{"compound": "[Pt(C₂H₇NO)(H₂O)₂]²⁺(aq)", "system": "square planar, singlet, ligand bound by 1 alcohol OH and 1 amine N, protonated at coordinated alcohol O; ligand, in any protonation state: ethanolamine", "method": "ωB97M-V/SMD//B3LYP-D4 with no outer waters", "Wiberg bond order from Pt to the ligand's amine N": 0.53, "Wiberg bond order from Pt to the ligand's alcohol OH": 0.38, "lowest Wiberg bond order from Pt to water": 0.30, "highest Wiberg bond order from Pt to water": 0.36}